Computed values

According to r²SCAN, hexagonal Al1 C2 Hf4 N1 (P63/mmc) has an occupation n_2p per N atom of 4.2 and a band center ε_2p − EF of occupied N states of -4.90 eV.
According to r²SCAN+rVV10, triclinic Ag1 I4 Mn1 O12 (P-1) has an occupation n_4d per Ag atom of 9.9, a VBM-referenced center of mass of the occupied Ag 4d partial DOS of -1.51 eV, an occupation n_3d per Mn atom of 4.9, a VBM-referenced center of mass of the occupied Mn 3d partial DOS of -3.00 eV, an occupation n_5p per I atom of 2.1 and a VBM-referenced center of mass of the occupied I 5p partial DOS of -6.16 eV.
According to r²SCAN, hexagonal Ca1 Pb1 Zn1 (P63mc) has an occupation n_3d per Zn atom of 10, a band center ε_3d − EF of occupied Zn states of -8.00 eV, an occupation n_6s per Pb atom of 1.8, a band center ε_6s − EF of occupied Pb states of -9.42 eV, an occupation n_6p per Pb atom of 4.1 and a band center ε_6p − EF of occupied Pb states of -2.64 eV.
At the r²SCAN+rVV10 level, monoclinic Br8 Hg3 Pb1 (C2/m) shows an occupation n_6s per Pb atom of 2.0, a VBM-referenced center of mass of the occupied Pb 6s partial DOS of -6.48 eV, an occupation n_6p per Pb atom of 1.4, an occupation n_5d per Hg atom of 10, a VBM-referenced center of mass of the occupied Hg 5d partial DOS of -6.04 eV and an occupation n_4p per Br atom of 5.5.
According to r²SCAN+rVV10, monoclinic C11H19NO6 (P21) has an occupation n_2p per C atom of 2.7, a VBM-referenced center of mass of the occupied C 2p partial DOS of -4.48 eV, an occupation n_1s per H atom of 0.7, a VBM-referenced center of mass of the occupied H 1s partial DOS of -4.79 eV, an occupation n_2p per O atom of 4.4 and a VBM-referenced center of mass of the occupied O 2p partial DOS of -3.25 eV.
At the r²SCAN+rVV10 level, C16H12ClFO3S (P-1) shows an occupation n_2p per C atom of 2.7, a VBM-referenced center of mass of the occupied C 2p partial DOS of -4.82 eV, an occupation n_1s per H atom of 0.7, a VBM-referenced center of mass of the occupied H 1s partial DOS of -5.34 eV, an occupation n_2p per O atom of 4.5 and a VBM-referenced center of mass of the occupied O 2p partial DOS of -4.06 eV.
According to r²SCAN+rVV10, triclinic C8H8AgN3O3 (P-1) has an occupation n_4d per Ag atom of 9.9, a VBM-referenced center of mass of the occupied Ag 4d partial DOS of -1.52 eV, an occupation n_2p per C atom of 2.7, a VBM-referenced center of mass of the occupied C 2p partial DOS of -5.40 eV, an occupation n_2p per O atom of 4.8 and a VBM-referenced center of mass of the occupied O 2p partial DOS of -3.76 eV.
According to r²SCAN, orthorhombic Cu1 Pd1 Zn2 (Pmmn) has an occupation n_4d per Pd atom of 9.6, a band center ε_4d − EF of occupied Pd states of -3.49 eV, an occupation n_3d per Cu atom of 9.8, a band center ε_3d − EF of occupied Cu states of -3.16 eV, an occupation n_3d per Zn atom of 10 and a band center ε_3d − EF of occupied Zn states of -7.64 eV.
At the r²SCAN level, Rh5Ir6Zn (Immm) shows an occupation n_4d per Rh atom of 8.2, a band center ε_4d − EF of occupied Rh states of -3.35 eV, an occupation n_5d per Ir atom of 7.9, a band center ε_5d − EF of occupied Ir states of -3.50 eV, an occupation n_3d per Zn atom of 10 and a band center ε_3d − EF of occupied Zn states of -7.27 eV.
At the r²SCAN level, monoclinic Ba1 S3 Ti1 (Cc) shows an occupation n_5p per Ba atom of 6.0, a VBM-referenced center of mass of the occupied Ba 5p partial DOS of -12.62 eV, an occupation n_3d per Ti atom of 2.7, an occupation n_3p per S atom of 4.9 and a VBM-referenced center of mass of the occupied S 3p partial DOS of -2.30 eV.
At the r²SCAN+rVV10 level, monoclinic Co1 Ir1 Te4 (P2/m) shows an occupation n_3d per Co atom of 8.0, a band center ε_3d − EF of occupied Co states of -1.54 eV, an occupation n_5d per Ir atom of 8.1, a band center ε_5d − EF of occupied Ir states of -2.84 eV, an occupation n_5s per Te atom of 1.9 and a band center ε_5s − EF of occupied Te states of -11.58 eV.
According to r²SCAN, trigonal As1 Ba1 O6 Te1 (P312) has an occupation n_5s per Te atom of 1.3, a band center ε_5s − EF of occupied Te states of -10.32 eV, an occupation n_5p per Te atom of 1.5, a band center ε_5p − EF of occupied Te states of -7.38 eV, an occupation n_2p per O atom of 4.8 and a band center ε_2p − EF of occupied O states of -4.80 eV.
According to r²SCAN, hexagonal Co1 Ge1 Ti1 (P-62m) has an occupation n_3d per Ti atom of 2.9, a band center ε_3d − EF of occupied Ti states of -2.12 eV, an occupation n_3d per Co atom of 7.9, a band center ε_3d − EF of occupied Co states of -2.10 eV, an occupation n_4s per Ge atom of 1.4 and a band center ε_4s − EF of occupied Ge states of -9.66 eV.
According to r²SCAN+rVV10, monoclinic Ag1 Sb2 Sn2 (C2/m) has an occupation n_4d per Ag atom of 9.8, a band center ε_4d − EF of occupied Ag states of -4.81 eV, an occupation n_5s per Sn atom of 1.6, a band center ε_5s − EF of occupied Sn states of -6.80 eV, an occupation n_5p per Sn atom of 2.4 and a band center ε_5p − EF of occupied Sn states of -3.34 eV.
At the r²SCAN level, orthorhombic La1 O1 P1 (Cmcm) shows an occupation n_2p per O atom of 4.7 and a band center ε_2p − EF of occupied O states of -3.47 eV.
At the r²SCAN level, orthorhombic Cu1 In1 S4 Sc2 (Cmcm) shows an occupation n_3p per S atom of 4.8 and a VBM-referenced center of mass of the occupied S 3p partial DOS of -3.99 eV.
According to r²SCAN, monoclinic Ga5 La4 Pd2 (P2/m) has an occupation n_5d per La atom of 2.1, a band center ε_5d − EF of occupied La states of -2.20 eV, an occupation n_4f per La atom of 0.2, a band center ε_4f − EF of occupied La states of -1.52 eV, an occupation n_4d per Pd atom of 9.2 and a band center ε_4d − EF of occupied Pd states of -3.43 eV.
At the r²SCAN+rVV10 level, orthorhombic K3 Li1 Te2 (Ibam) shows an occupation n_3p per K atom of 6.0, a VBM-referenced center of mass of the occupied K 3p partial DOS of -13.75 eV, an occupation n_5s per Te atom of 1.8, a VBM-referenced center of mass of the occupied Te 5s partial DOS of -9.10 eV, an occupation n_5p per Te atom of 5.4 and a VBM-referenced center of mass of the occupied Te 5p partial DOS of -0.66 eV.
At the r²SCAN level, Ti3CrC2As2 (P3m1) shows an occupation n_3d per Ti atom of 2.8, a band center ε_3d − EF of occupied Ti states of -2.79 eV, an occupation n_3d per Cr atom of 5.0, a band center ε_3d − EF of occupied Cr states of -2.60 eV, an occupation n_2p per C atom of 3.4 and a band center ε_2p − EF of occupied C states of -3.61 eV.
According to r²SCAN, tetragonal Ge1 Pt2 Si1 Y1 (P4/nmm) has an occupation n_4p per Ge atom of 3.0, a band center ε_4p − EF of occupied Ge states of -4.19 eV, an occupation n_3p per Si atom of 2.9 and a band center ε_3p − EF of occupied Si states of -4.43 eV.
At the r²SCAN level, Ca3Be2TiSi2As6O20 (P-3c1) shows an occupation n_4p per As atom of 1.7, a VBM-referenced center of mass of the occupied As 4p partial DOS of -3.98 eV, an occupation n_2p per O atom of 5.1 and a VBM-referenced center of mass of the occupied O 2p partial DOS of -3.37 eV.
According to r²SCAN, Cs2B12H12 (Fm-3) has an occupation n_5p per Cs atom of 6.0, a VBM-referenced center of mass of the occupied Cs 5p partial DOS of -5.97 eV, an occupation n_2p per B atom of 2.4, a VBM-referenced center of mass of the occupied B 2p partial DOS of -2.08 eV, an occupation n_1s per H atom of 1.0 and a VBM-referenced center of mass of the occupied H 1s partial DOS of -2.25 eV.
At the r²SCAN level, LaEuPd2As2 (P-3m1) shows an occupation n_5d per La atom of 1.9, a band center ε_5d − EF of occupied La states of -2.59 eV, an occupation n_4f per La atom of 0.2, a band center ε_4f − EF of occupied La states of -1.73 eV, an occupation n_5d per Eu atom of 1.6 and an occupation n_4f per Eu atom of 6.8.
According to r²SCAN+rVV10, BaCuGa (P-1) has an occupation n_4p per Ga atom of 2.9 and a band center ε_4p − EF of occupied Ga states of -2.12 eV.
According to r²SCAN, KNa2TlF6 (R3) has an occupation n_3p per K atom of 6.0, a VBM-referenced center of mass of the occupied K 3p partial DOS of -9.22 eV, an occupation n_6s per Tl atom of 0.7, a VBM-referenced center of mass of the occupied Tl 6s partial DOS of -4.07 eV, an occupation n_6p per Tl atom of 0.5 and a VBM-referenced center of mass of the occupied Tl 6p partial DOS of -1.95 eV.
According to r²SCAN, orthorhombic Ge1 Rh2 Sc1 (Cmcm) has an occupation n_4p per Ge atom of 2.8 and a band center ε_4p − EF of occupied Ge states of -4.07 eV.
According to r²SCAN, tetragonal Ag1 Ba4 Mg3 (P4/mmm) has an occupation n_5p per Ba atom of 6.0, a band center ε_5p − EF of occupied Ba states of -14.26 eV, an occupation n_4d per Ag atom of 9.9 and a band center ε_4d − EF of occupied Ag states of -4.66 eV.
At the r²SCAN level, orthorhombic Bi3 Ga1 O6 (Cmc21) shows an occupation n_4p per Ga atom of 0.8, a VBM-referenced center of mass of the occupied Ga 4p partial DOS of -3.64 eV, an occupation n_2p per O atom of 5.0 and a VBM-referenced center of mass of the occupied O 2p partial DOS of -2.51 eV.
According to r²SCAN+rVV10, rhombohedral Ba1 In1 Pd1 Sr1 (R3m) has an occupation n_5p per Ba atom of 6.0, a band center ε_5p − EF of occupied Ba states of -14.25 eV, an occupation n_4d per Pd atom of 9.5, a band center ε_4d − EF of occupied Pd states of -2.81 eV, an occupation n_5s per In atom of 1.6 and a band center ε_5s − EF of occupied In states of -5.46 eV.
According to r²SCAN, triclinic Ge1 Pd4 (P-1) has an occupation n_4d per Pd atom of 9.3, a band center ε_4d − EF of occupied Pd states of -2.78 eV, an occupation n_4s per Ge atom of 1.4, a band center ε_4s − EF of occupied Ge states of -9.46 eV, an occupation n_4p per Ge atom of 2.6 and a band center ε_4p − EF of occupied Ge states of -4.40 eV.
According to r²SCAN, AgGa5 (Cmmm) has an occupation n_4d per Ag atom of 9.7, a band center ε_4d − EF of occupied Ag states of -5.32 eV, an occupation n_4s per Ga atom of 1.2, a band center ε_4s − EF of occupied Ga states of -5.34 eV, an occupation n_4p per Ga atom of 1.9 and a band center ε_4p − EF of occupied Ga states of -4.37 eV.
At the r²SCAN level, monoclinic Mo2 Nb1 V6 (C2/m) shows an occupation n_4d per Nb atom of 4.4, a band center ε_4d − EF of occupied Nb states of -2.08 eV, an occupation n_3d per V atom of 3.9, a band center ε_3d − EF of occupied V states of -1.42 eV, an occupation n_4d per Mo atom of 5.4 and a band center ε_4d − EF of occupied Mo states of -2.20 eV.